Computed values

[r²SCAN with a full core hole] amorphous Ga2O3, O atom (neighbours Ga at 1.84 Å (which has 4 O), Ga at 1.87 Å (4 O), Ga at 1.94 Å (4 O)), defect-free, quenched sample 7, 1 eV broadening, energy scale calibrated to ZnO's measured peak (remark: such values missed their lab check; a learned potential made the glass): leading-edge position of the O K-edge XAS at σ_abs = 0.25 Mb = 533.26 eV, intensity-weighted mean energy of the O K-edge absorption (528–548 eV) = 538.89 eV, 1st peak energy in O K-XANES (of 2 peaks) = 534.7 eV, O K-edge NEXAFS peak energy (2nd peak out of 2) = 543.5 eV
[TASK on r²SCAN geometries] cubic BN (F-43m) with Si on 6.25% of the N sites (5.3×10²¹ cm⁻³), periodic array of neutral dopants, at the undoped r2SCAN lattice, site symmetry -43m, no spin-orbit coupling (remark: not checked against measurements; another form is close in energy, and other methods may prefer it; its carriers are neither clearly free nor bound): total spin moment per impurity = 0.99 μB, Si magnetic moment = 0.22 μB, magnetic moment μNN on the neighbors of Si = 0.27 μB
[r²SCAN molecular dynamics] (0001) surface of α-quartz SiO2 bearing 9.7 geminal silanols per nm², with 1.4 HF per nm² added, recoil ejection of H2O from the surface, 0.7655 eV recoil of H2O as a whole along the outward surface normal, no covalent bonds to the surface, H outermost, 1.44 nm² cell, 0 K, single trajectory (remark: may be off, as the trajectory didn't conserve energy well): maximum atomic displacement in the slab as the H2O clears the surface = 0.35 Å
[transition-state theory on rev-vdW-DF2//r²SCAN+rVV10] dimerized diamond(100)-(2×1) surface with a full monolayer of H, one per dimer atom, etch step H(g) → H (on its neighbour C), with the surface's C-C parted (the first reaction of H• near the C-C back bond of (*C)2(*CH)CH), 1.01 nm² slab cell (remark: r2SCAN+rVV10 missed its lab check on barriers; another bond may react more easily; semilocal DFT tends to lower or remove radicals' barriers): log10 of the pseudo-first-order rate constant in s⁻¹ per free site, from the gas at 1 Torr and 25 °C = -18.5, log10 of the pseudo-first-order rate constant in s⁻¹ per free site, from the gas at 1 Torr and 250 °C = -8.6, log10 of the pseudo-first-order rate constant in s⁻¹ per free site, from the gas at 1 Torr and 600 °C = -3.3
[r2SCAN] amorphous In-Ga-Zn oxide (In:Ga:Zn = 2:1:1), O atom (bonded to 3 In and 1 Ga at 1.92 to 2.39 Å), defect-free, quenched sample 8 (remark: such values missed their lab check; a learned potential made the glass): C_Q (e²qQ/h) of ¹⁷O = 2.65 MHz, ηQ = 0.52
[rev-vdW-DF2] reaction MoCp(CO)2(NO)* → MoCp(CO)2* + NO* on Mo(110) precovered with 6.8 O per nm², slab cell with a surface area of 1.75 nm² (remark: this method missed its lab check on clean surfaces' barriers; only an estimate, as no saddle converged): apparent activation barrier, referenced to the gas-phase reactant = -4.40 eV, change in apparent activation energy relative to the clean surface, both measured from the gas phase = 1.23 eV
[DD-r²SCAN] wurtzite AlN (P63mc), Ca on Al's site next to a vacancy of N, net spin 0 μB at charge 0 and 1 μB at charge -1 (remark: such values missed their lab check): vertical luminescence energy for conduction-band electron capture, initial defect charge 0 = 0.69 eV, vertical optical transition energy for electron ionization at q = -1 = 2.38 eV, vertical transition energy for radiative hole capture, initial charge state -1 = 4.26 eV, vertical excitation energy from the VBM to the defect level, initial charge state 0 = 5.96 eV
[r²SCAN on HSE06 geometries] m-HfO2, oxygen vacancy next to hafnium-site niobium (V_O–Nb_Hf), charge -3, spin 1, on the O site with 3 Hf at a mean 2.08 Å, about C1 symmetry, nucleus: O with 3 Hf at 2.07 to 2.15 Å, 2.83 Å from the atom with the most spin (remark: the ground state is unsure): electric quadrupole interaction constant eQV_zz/h of O-17 = 1.62 MHz, integrated spin magnetization in the atom's Voronoi volume = 0.025 electrons
[r²SCAN+rVV10] bare Co(0001), surface Co atom (bonded to 9 Co, and to I of the adsorbate; level with the adsorbate-free surface's top heavy atom; one of 10 alike) beside reacted SiI4 (split into Si (on Co) and 4 × I (on Co)), coverage 1.19 per nm² (remark: other products may be lower): lower end of the Co–Co bond-length range = 2.40 Å, longest Co-Co bond distance = 2.51 Å, bond length between surface Co and adsorbate I = 2.61 Å
[harmonic transition-state theory on optB88-vdW//rev-vdW-DF2] HF* → F* + H* elementary step on the (112) facet of tetragonal MoSi2 (Si termination, 16.9 F/nm² precoverage), slab cell with a surface area of 1.24 nm² (remark: the same calculation in rev-vdW-DF2 missed its lab check on clean surfaces' barriers; the surface itself rearranges; the layer has a lower arrangement that the search missed; the barrier may be too high, as the path starts above the reactants' lowest state; the layer rearranges into a higher form than its reference, and a lower one may exist; may include a further rebuilding of the surface): log10 k_fwd (s⁻¹) at 200 °C = 0.1, log10 k_fwd (s⁻¹) at 300 °C = 2.0, log10 k_fwd (s⁻¹) at 400 °C = 3.4
[r²SCAN+rVV10] clean InAs(111)B-2×2, reaction Sb(CH3)3(g) → Sb(CH3)2* + CH3* (dissociative adsorption) at two atoms of one trimer (bare As and bare As), 1.92 nm² cell (remark: this method missed its lab check on barriers; other bonds change too): energy barrier of the reverse step = 1.75 eV
[binary-encounter-Bethe (BEB) theory on G0W0 levels//ωB97X-D3(BJ)] gaseous InCl(NMe3), name: chloro(trimethylamine)indium (remark: not checked against measurements): total EI cross section (70 eV) = 19.9 Å², total EI cross section (100 eV) = 19.3 Å², total EI cross section (200 eV) = 15.3 Å², total EI cross section (500 eV) = 9.05 Å², total EI cross section (1000 eV) = 5.52 Å²
[r²SCAN+rVV10 on rescaled r²SCAN geometries] Ta2C (#164), Cl_i migration, resting state: Cl_C + kicked-out C (remark: not checked against measurements; the lowest interstitial has a host atom off its site, which may take a high barrier to reach; in the undisturbed crystal it would dissolve less, bind to vacancies more strongly and perhaps move faster; one hop wasn't confirmed by a DFT saddle, so a barrier may be higher; reaching this path from the most stable site may cost more): migration energy Em within the (001) plane excluding ZPE = 2.40 eV, diffusion barrier in the (001) plane with r2SCAN zero-point correction = 2.40 eV
[r2SCAN] c-BN, boron interstitial (B_i), charge 0, C2v symmetry, local vibrational mode: the 2nd highest of 3, mostly of atoms other than the defect's B (remark: may lie within the host's longitudinal optical band): ν_harm = 1368 cm⁻¹
[HSE06 + one-dimensional multiphonon theory] cubic ZnTe, zinc vacancy (V_Zn), M_tot = 0 μ_B at q = 0, M_tot = 1 μ_B at q = -1 (remark: the spin is unsure; one vibration describes it poorly; other routes probably dominate; such values missed their lab check badly, and real capture can be far faster): direct multiphonon electron capture cross-section at 300 K, charge state 0 = 6.6e-19 cm², direct multiphonon electron capture cross-section at 150 K, charge state 0 = 1.4e-19 cm², direct multiphonon electron capture cross-section at 450 K, charge state 0 = 1.2e-18 cm², direct multiphonon rate coefficient for electron capture at T = 300 K into the defect with initial charge q = 0 = 2.3e-11 cm³/s, Ea of the electron capture cross section around 300 K, defect initially in charge state 0 = 0.05 eV
[HSE06] Mg3CdTe4 (P-43m), interstitial Zn, an ordered alloy (remark: a lower state may be missing; a further charge may be stable; this method missed its lab check): highest stable charge state = 2 e, lowest charge state that is stable = 0.00 e
[DD-PBE0 on HSE06 geometries] monoclinic ZrO2 (#14), zirconium-site manganese (Mn_Zr), charge -2, spin 5/2, about C1 symmetry, nucleus: Mn with 7 O at 2.09 to 2.45 Å, part of the defect and with the most spin: integrated spin magnetization in the atom's Voronoi volume = 4.647 electrons
[LAK on r²SCAN geometries] crystalline GaAlAs2 (P-4m2) with 3.4×10²⁰ cm⁻³ of C impurities at 3.12% Ga-site occupancy, chemically ordered alloy, periodic neutral impurities, r2SCAN lattice of the undoped host, spin-orbit coupling neglected (remark: not checked against measurements; the conduction band edge is ill-defined): dopant-induced energy shift of the lowest level arising from conduction-band-edge splitting in the majority-spin channel = -1.013 eV, fraction of the majority-spin conduction-band-edge spectral weight in the lowest of its split levels = 11 %, change in energy on doping of the second-lowest component of the split majority-spin conduction band edge = -0.057 eV, share of spectral weight in the second-lowest sublevel of the split CBM, majority spin = 44 %, doping-induced shift of the third-lowest level into which the conduction band edge splits, majority spin = 0.085 eV, majority-spin spectral weight of the third-lowest level of the split bottom of the conduction band = 26 %
[harmonic transition-state theory on optB88-vdW//rev-vdW-DF2] the reaction COOH* → CO2* + H* on Al-terminated NiAl(100) (remark: the same calculation in rev-vdW-DF2 missed its lab check on barriers): log10 k_fwd (s⁻¹) at 200 °C = 6.2, log10 k_fwd (s⁻¹) at 300 °C = 7.3, log10 k_fwd (s⁻¹) at 400 °C = 8.1, log10 of the reverse reaction rate per site in s⁻¹ at unit coverages and 300 °C = -3.4
[PBE0-D3(BJ)/SMD//B3LYP-D4 with no outer waters] the aqueous conversion of [Cd(C2H7NO)(OH)(H2O)4]⁺ (octahedral, singlet, ligand bound by 1 amine N, protonated at alcohol O) to [Cd(C2H7NO)(OH)(H2O)2]⁺ (square pyramidal, singlet, ligand bound by 1 alcohol OH and 1 amine N, protonated at coordinated alcohol O), balanced by liquid water; ligand, in any protonation state: ethanolamine (remark: not checked against measurements): change in standard Gibbs free energy at 25 °C = -12.9 kJ/mol
[optB86b-vdW on r²SCAN geometries] IrO2 (#136), vacancy-assisted molybdenum migration, occupying the Ir lattice site, associated with a missing Ir atom (remark: the same calculation in r2SCAN missed its lab check; a lower path may be missing): activation energy for diffusion with a frozen-in vacancy concentration = 3.68 eV
[HSE06 on r²SCAN geometries] amorphous In-Zn oxide (In:Zn = 5:1), In atom (bonded to 6 O at 2.11 to 2.31 Å), defect-free, quenched sample 5 (remark: such values missed their lab check, which had only other elements; a learned potential made the glass; the sign means little, as η is near 1): ¹¹⁵In nuclear quadrupole coupling constant (C_Q) = -167 MHz
[r2SCAN] sinoite (Si2N2O), nitrogen vacancy next to nitrogen-site carbon (V_N–C_N), defect charge of +2: Bader charge of one O atom 2.9 Å from the defect center = -1.62 e, Bader charge of one O atom 3.3 Å from the defect center = -1.64 e, q_Bader(N) averaged over 2 atoms 3.6 Å from the defect center = -2.29 e, Bader charge of one Si atom 3.9 Å from the defect center = 3.07 e, Bader charge of one O atom 4.0 Å from the defect center = -1.62 e, Bader charge of one N atom 4.1 Å from the defect center = -2.30 e
[HISS] C dangling bond (backed by three Si, a C adatom over a second-layer C) with added F near the interface of nitrided SiO2 on the polar faces of 4H-SiC, nitrided SiO2/4H-SiC(0001) Si-face interface 1, 0.4 Å into the amorphous SiO2 (remark: one site in one model; shallow levels aren't counted; a lower structure may be missing): equilibrium charge state for EF = E_VBM of 4H-SiC = 2 e, q at EF = E_CBM (4H-SiC) = 0.00 e
[r2SCAN] amorphous oxide of In and Ga in the atomic ratio 2:1, O atom (bonded to 3 In and 1 Ga; 3.00 Å from the defect) at an O vacancy (charge 0; the missing O was bonded to 1 In and 2 Ga; nearest metals Ga at 1.5 Å, In at 2.1 Å, Ga at 2.1 Å, In at 3.0 Å and In at 3.5 Å) (remark: not checked against measurements; a learned potential made the glass; with the core hole its sign may differ): O 1s binding energy shift in the initial-state approximation, relative to the O mean in the pristine film = 0.21 eV, initial-state ΔBE(O 1s) vs. the same atom without the defect = 0.15 eV
[r²SCAN on r²SCAN+rVV10 geometries] bare Ir(111), Cl atom (bonded to Ge, and to Ir of the surface; one of 3 alike) of intact adsorbed GeCl4, coverage 0.98 per nm² (remark: partly dissociated, with a bond stretched by over 18%; at best metastable, as a reacted form is lower): ground-state Bader charge of Cl = -0.45 e, final-state partial charge on Cl from Bader analysis, including the charge of the core hole = 0.01 e, change in adsorbate Bader electron population from the ground state to the core-hole state (overestimates electron transfer) = 0.66, highest minus lowest initial-state Cl 2p3/2 core-level shift (CLS) among like atoms = 0.05 eV
[r2SCAN] O vacancy near the interface of SiO2 on relaxed Si0.25Ge0.75(001), at a depth of 1.5 Å in amorphous SiO2 from interface 1, 2-fold coordinated by Si (remark: one site in one model; one charge is only metastable; not converged with the cell's size; the same calculation in HSE06 missed its lab check): (+2/+1) charge transition level above the VBM of Si0.25Ge0.75 = -0.55 eV, (+2/0) charge transition level above the VBM of Si0.25Ge0.75 = -1.29 eV
[r2SCAN] amorphous phase of In-Ga-Zn-O with 2:1:2 cation stoichiometry, O atom (neighbours Ga at 1.87 Å (which has 5 O), Zn at 1.88 Å (4 O), Zn at 1.90 Å (5 O); 3.7 Å from the defect) at an O vacancy holding one H (charge +1; as H on metal; the missing O was bonded to 1 In and 3 Zn; nearest metals Zn at 1.9 Å, Zn at 2.3 Å, Zn at 2.5 Å, In at 2.8 Å and Zn at 3.8 Å) (remark: such values missed their lab check; a learned potential made the glass): C_Q (e²qQ/h) of ¹⁷O = 4.35 MHz, ηQ = 0.35
[PBE0-D3(BJ)/SMD//B3LYP-D4 with 12 explicit outer waters] aqueous equilibrium [Pb(C3H2O4)(H2O)3] + 2 H2O ⇌ [Pb(C3H2O4)(OH)(H2O)4]⁻ + H⁺, ligand, in any protonation state: malonate (remark: the same calculation in ωB97M-V/SMD missed its lab check; the method's mean absolute error on like measurements is 2.2 log units): pK_a at 25 °C = 10.2
[RPBE on rescaled r²SCAN geometries] OsSi (#221), freestanding 0.76-nm-thick (111)-oriented thin film, 9 atomic layers thick, Si-terminated top and bottom, current in the [10-1] direction at 300 K (remark: not checked against measurements): ballistic-limit G/W = 6.51 G₀/nm, conductance per unit cross-section in the ballistic limit = 0.654 ×10¹⁵ S/m², ballistic conductance per unit area relative to bulk = 1.36, σ/σ_bulk (same constant τ) = 0.682
[rev-vdW-DF2] decomposition of MoI4* to MoI3* + I* over silicon-terminated Mo3Si(110) with preadsorbed chlorine (7.4 atoms/nm²), slab cell with a surface area of 1.35 nm² (remark: this method missed its lab check on clean surfaces' barriers; the layer rearranges into a higher form than its reference, and a lower one may exist): activation barrier relative to the adsorbed reactant = 0.31 eV
[HSE06 ΔSCF on r²SCAN geometries] amorphous In-Zn oxide (In:Zn = 2:1), In atom (neighbours O at 2.04, 2.12, 2.14 and 2.36 Å; H at 1.81 Å; nearest metal In at 3.09 Å; 1.81 Å from the defect) at an O vacancy holding one H (charge +1; as H on metal; the missing O was bonded to 3 In; nearest metals In at 2.0 Å, In at 2.3 Å, In at 2.4 Å, In at 3.1 Å and In at 3.2 Å) (remark: not checked against measurements; a learned potential made the glass; the structure isn't a minimum in HSE06; without the cell's charged background, about 0.2 eV higher per unit of positive charge): ΔEB(In 3d) with respect to the pristine-film In average = 0.52 eV